formula & system & theory & remark & result \\
\hline
the gas-phase reaction AsH2(OiPr) → AsH3 + Me2CO & - & r2SCAN-D4//PBE0-D3(BJ) & not checked against measurements & heat of reaction at 298 K (ΔH, negative if exothermic) 19.6 kJ mol⁻¹ \\
gas-phase reaction RuO4 + Si(OSiH3)3 → RuO3 + Si(O)(OSiH3)3 & second reactant: a molecular model of an E′ centre, which is a threefold Si with an unpaired electron; surface modeled: silica & PW6B95-D3(BJ)//ωB97X-D3(BJ) & not checked against measurements; the pair has a much lower bound form, so the molecule may stay on the site instead & heat of reaction ΔH at 298 K -136.7 kJ mol⁻¹ \\
gas-phase reaction Al(CH3CH(CH3)O)(N(CH3)2)2 → Al(N(CH3)2)2(CH3CHO) + CH3 & - & rev-vdW-DF2//PBE0-D3(BJ) & not checked against measurements & ΔH_rxn at 298 K 343.2 kJ mol⁻¹ \\
gas-phase reaction GaF3 + H2S → GaF2(SH) + HF & - & r2SCAN-D4//PBE0-D3(BJ) & not checked against measurements & heat of reaction at 298 K (ΔH, negative if exothermic) -22.9 kJ mol⁻¹ \\
the gas-phase abstraction Ir(MeCp)(chd) + Cl → Ir(cyclo[C(CH2)CHCHCHCH])(chd) + HCl & chd: 1,3-cyclohexadiene & r2SCAN-D4//ωB97X-D3(BJ) & the same calculation in ωB97M-V missed its lab check on transition metals' reaction enthalpies & heat of reaction ΔH at 298 K -66.0 kJ mol⁻¹ \\
gas-phase reaction Al(CH3CH(CH2)CH3)2I → Al(CH3CH(CH2)CH3)(CH3CHCH2)I + CH3 & - & RPBE//PBE0-D3(BJ) & not checked against measurements & ΔH_rxn at 298 K 270.9 kJ mol⁻¹ \\
gas-phase reaction Hf(tBu)Cl3 → HfHCl3 + Me2C=CH2 & - & r2SCAN-D4//PBE0-D3(BJ) & not checked against measurements & heat of reaction at 298 K (ΔH, negative if exothermic) 118.8 kJ mol⁻¹ \\
gas-phase reaction CH3N(CH3)CHO → CH3N(CH3)CO + H & - & ωB97M-V//PBE0-D3(BJ) & not checked against measurements & ΔH_rxn at 298 K 393.3 kJ mol⁻¹ \\
gas-phase reaction SiHMe3 + HF → SiHMe2F + CH4 & - & ωB97M(2)//PBE0-D3(BJ) & - & heat of reaction at 298 K (ΔH, negative if exothermic) -146.2 kJ mol⁻¹ \\
the gas-phase reaction MoOCl4 + SiF(OSiH3)3 → MoOCl3F + SiCl(OSiH3)3 & second reactant: a molecular model of a fluoride; surface modeled: silica & ωB97M-V//ωB97X-D3(BJ) & not checked against measurements & heat of reaction ΔH at 298 K 33.5 kJ mol⁻¹; Gibbs free energy of the products relative to the reactants at 100 °C and 1 bar 22.9 kJ mol⁻¹; Gibbs free energy of the products relative to the reactants at 200 °C and 1 bar 20.6 kJ mol⁻¹; Gibbs free energy of the products relative to the reactants at 300 °C and 1 bar 18.3 kJ mol⁻¹; Gibbs free energy of the products relative to the reactants at 400 °C and 1 bar 16.0 kJ mol⁻¹ \\
BCl₃ + HI → BCl₂I + HCl (gas-phase protonolysis) & - & r2SCAN-D4//ωB97X-D3(BJ) & - & heat of reaction ΔH at 298 K 28.5 kJ mol⁻¹ \\
gas-phase reaction Hf(CH3O)(MeCp)2(CH3) + Si(NH2)4 → Hf(NHSi(NH2)3)(CH3O)(MeCp)2 + CH4 & second reactant: a molecular model of an amino group; surface modeled: silicon nitride & ωB97M-V//ωB97X-D3(BJ) & not checked against measurements & heat of reaction ΔH at 298 K -101.7 kJ mol⁻¹; Gibbs free energy of the products relative to the reactants at 100 °C and 1 bar -86.6 kJ mol⁻¹; Gibbs free energy of the products relative to the reactants at 200 °C and 1 bar -81.4 kJ mol⁻¹; Gibbs free energy of the products relative to the reactants at 300 °C and 1 bar -75.8 kJ mol⁻¹; Gibbs free energy of the products relative to the reactants at 400 °C and 1 bar -70.0 kJ mol⁻¹ \\
the gas-phase oxidative addition Rh(CH2CHCH2)(CO) + Si2H6 → Rh(CH2CHCH2)(SiH3)2(CO) & - & r2SCAN-D4//ωB97X-D3(BJ) & the same calculation in ωB97M-V missed its lab check on transition metals' reaction enthalpies; the bond is only partly broken in the product & heat of reaction ΔH at 298 K -189.4 kJ mol⁻¹ \\
gas-phase reaction Ru(Me-amd)3 + H2O → Ru(OH)(Me-amd)2 + HMe-amd & Me-amd: N,N'-dimethylacetamidinato & PBE0-D3(BJ) & not checked against measurements & heat of reaction at 298 K (ΔH, negative if exothermic) 102.9 kJ mol⁻¹; reaction entropy ΔS_r (298 K, 1 bar) 49 J/(mol K) \\
gas-phase reaction Si(nPr)Cl3 + H2O → Si(nPr)Cl2(OH) + HCl & - & PBE0-D3(BJ) & - & heat of reaction at 298 K (ΔH, negative if exothermic) -10.0 kJ mol⁻¹; reaction entropy ΔS_r (298 K, 1 bar) -4 J/(mol K) \\
gas-phase reaction TeH(NEtMe) → Te + HNEtMe & - & r2SCAN-D4//PBE0-D3(BJ) & not checked against measurements; spin-orbit coupling is treated only roughly & heat of reaction at 298 K (ΔH, negative if exothermic) 53.9 kJ mol⁻¹ \\
gas-phase reaction SbF3 + NH3 → SbF2(NH2) + HF & - & ωB97M(2)//PBE0-D3(BJ) & not checked against measurements & heat of reaction at 298 K (ΔH, negative if exothermic) 59.4 kJ mol⁻¹ \\
gas-phase reaction AlMe2(OiPr) → AlMe2(OH) + propene & - & CCSD(T)//PBE0-D3(BJ) & not checked against measurements & heat of reaction at 298 K (ΔH, negative if exothermic) 53.7 kJ mol⁻¹ \\
the gas-phase reaction SbEt3 → SbHEt2 + C2H4 & - & CCSD(T)//PBE0-D3(BJ) & not checked against measurements & heat of reaction at 298 K (ΔH, negative if exothermic) 107.2 kJ mol⁻¹ \\
gas-phase protolysis Si(CH3)3(N(CH3)2) + CH3OH → Si(CH3)3(OCH3) + HN(CH3)2 & - & PW6B95-D3(BJ)//ωB97X-D3(BJ) & - & heat of reaction ΔH at 298 K -51.1 kJ mol⁻¹ \\
the gas-phase ligand exchange GaF3 + BH3 → GaHF2 + BH2F & - & CCSD(T)//ωB97X-D3(BJ) & not checked against measurements & heat of reaction ΔH at 298 K -92.4 kJ mol⁻¹ \\
the gas-phase reaction Si(NMe2)3(O2CH) → SiH(NMe2)3 + CO2 & - & CCSD(T)//PBE0-D3(BJ) & not checked against measurements & heat of reaction at 298 K (ΔH, negative if exothermic) 92.3 kJ mol⁻¹ \\
gas-phase reaction ZnH(NiPr2) → ZnH(NHiPr) + propene & - & r2SCAN-D4//PBE0-D3(BJ) & not checked against measurements & heat of reaction at 298 K (ΔH, negative if exothermic) 77.2 kJ mol⁻¹ \\
the gas-phase reaction SiMe3(OMe) + HF → SiMe3F + MeOH & - & PBE0-D3(BJ) & not checked against measurements & heat of reaction at 298 K (ΔH, negative if exothermic) -44.4 kJ mol⁻¹; reaction entropy ΔS_r (298 K, 1 bar) 12 J/(mol K) \\